Simulation summary

compound  symmetry  case  functional  remark  result
orthorhombic YF$_3$  -  Zn$_{i}$ diffusion, q = +2  CCSD(T) embedded in RPA+  this method missed its lab check  migration energy barrier in the [0 1 0] direction 1.52 eV
C$_2$H$_7$MnO$_8$P  #14  -  r2SCAN+U+rVV10  -  area-normalized exfoliation energy 51.0 meV Å⁻²; exfoliation energy E$_{exf}$ 57 meV/atom; E$_{exf}$ (unrelaxed layer) 72.6 meV Å⁻²; monolayer ionization potential 5.65 eV
Li$_2$PtSb  #216  (1 1 0) face, Li$_2$PtSb-terminated, with Li$_2$PtSb beneath  r²SCAN  -  E$_{surf}$ 0.73 J m⁻²
Cu$_3$VSe$_4$  #215  missing Se atom  r2SCAN with HSE06 band edges  further charges may be stable  zero-phonon line energy E$_{ZPL}$ for capture of an electron by the defect with charge +1 0.94 eV; Franck-Condon shift d$_{FC}$ for capture of an electron by a center of charge +1 0.21 eV; average phonon energy ⟨ħω⟩ for electron trapping at a defect of charge +1 13 meV; S (Huang–Rhys, lower bound) for e⁻ capture at q = +1 15.2; configuration-coordinate crossing-point barrier for electron capture by the +1 charge state 0.65 eV; peak photon energy emitted if electron capture by the +1 charge state is radiative 0.73 eV
As$_2$Se$_3$  #62  Br incorporated on the Se sublattice, site 4c at 0.37 0.25 0.56  r2SCAN+rVV10 with HSE06 band edges  The perfect crystal gains by a distortion that a defect or a carrier set off in another calculation, so it is probably unstable at 0 K, and these numbers are for the undistorted form  ε(−/+) − E$_v$ 1.09 eV; E$_c$ − ε(−/+) 0.19 eV
Ru2HfSi  Fm-3m  (111) surface, ending in half a plane of Hf over Ru  r²SCAN  -  E$_{surf}$ 3.02 J m⁻²
PbSe  Cmcm  Pb vacancy, in the growth that favours it most  r2SCAN+rVV10 with HSE06 band edges  further charges may be stable  formation energy with the Fermi level at midgap 0.27 eV
LiSr$_2$Fe$_2$N$_3$  #15  (1 1 0) face, FeN-terminated, with Sr beneath, from the bulk band edges  r²SCAN  -  ionisation energy 2.88 eV
α-P$_3$N$_5$  #15  self-trapped hole (STH)  r²SCAN  -  polaron self-trapping energy 0.04 eV; E$_t$ − E$_v$ 0.63 eV; structural distortion energy ΔE$_{dist}$ 0.59 eV
Fe$_x$Al$_{1-x}$BO$_3$ (x = 0.25)  #167  random mixed crystal  r2SCAN+U  -  average Fe–O bond length 2.02 Å; average Al–O bond length 1.93 Å
Zr$_4$N$_3$  #12  (1 0 0) face, terminated by a half-occupied layer of N, with 2 Zr beneath  r²SCAN  -  E$_{surf}$ 2.46 J m⁻²
TiSi2O6  C2/c  (11-1) surface, ending in O over Si  r²SCAN  -  E$_{surf}$ 1.08 J m⁻²
ZnGa$_2$O$_4$  #74  missing O atom, site 8h at 0 0.01 0.24  r2SCAN with HSE06 band edges  further charges may be stable  ε(+/2+) − E$_v$ 2.10 eV; E$_c$ − ε(+/2+) 1.26 eV; ε(0/+) − E$_v$ 2.20 eV; E$_c$ − ε(0/+) 1.17 eV
Ba$_2$MgC$_6$O$_6$N$_6$  #148  O on the N site  DD-RSH-CAM  -  ε(−/+) − E$_v$ 5.31 eV; E$_c$ − ε(−/+) 2.04 eV; ε(2−/−) − E$_v$ 7.22 eV; E$_c$ − ε(2−/−) 0.14 eV
LaGa$_2$Al$_2$  #139  (1 0 1) face, terminated by a half-occupied layer of La, with Al beneath  r²SCAN  -  electron work function 3.04 eV
Ag$_3$Sn$_2$Ge$_3$P$_6$  #217  missing Ag atom  r2SCAN with HSE06 band edges  -  ε(−/0) − E$_v$ 0.02 eV; E$_c$ − ε(−/0) 0.48 eV
InGaZnO$_4$  #10  Li–N defect pair (Li$_{Zn}$–N$_{O}$), an ordered alloy  r²SCAN  Li_Zn–N_O(+4) has rearranged away from the named sites; Li_Zn–N_O(+4) may not be converged; N_O(+4) may not be converged  pair binding energy for Li$_{Zn}^{0}$ + N$_{O}^{4+}$ ⇌ (Li$_{Zn}$-N$_{O}$)$^{4+}$ (energy released on pairing) 0.66 eV
Au$_3$NbTe$_4$  #215  W incorporated on the Nb sublattice  r2SCAN+rVV10 with HSE06 band edges  -  ZPL for capture of a valence-band hole (initial charge state 0) 0.96 eV; reorganization energy for hole capture by the q = 0 defect 0.03 eV; photoluminescence peak energy for radiative recombination of a valence-band hole with the defect in charge state 0 0.93 eV; emission FWHM at room temperature for hole capture in charge state 0 0.10 eV
Sr3Pt2O6  C2/c  (001) surface, ending in Sr over O, from the bulk band edges  r²SCAN  -  ionisation energy 3.82 eV
Co$_3$NiSi$_8$  #221  isolated In solute atom  r²SCAN  it replaces Si; with a chemical potential of -0.3 eV for the replaced atom  solution energy relative to the elemental solute 1.69 eV
ordered Cd$_{0.2}$Zn$_{0.8}$Se  #160  Zn$_{i}$ diffusion, ion charge: 2, path: the easiest  HSE06 on a learned potential's paths  -  activation energy for migration 0.76 eV
Nb$_2$Ir$_2$GaSb  #122  N incorporated on the Sb sublattice, in the growth that favours it most  r2SCAN with HSE06 band edges  -  defect formation energy of the -2 charge state for E$_F$ at the valence band edge 7.58 eV
Rh3IrGe4  Pm  (011) surface, ending in 2 Ge over 2 Rh  r²SCAN  -  electron work function 4.63 eV
NiO$_2$  #186  -  r2SCAN+U+rVV10  -  computed VBM–CBM gap 1.52 eV